First-principles data

zinc-blende BeTe (110) (5.9 Å film) was studied in revPBE, where its EA equals 4.34 eV.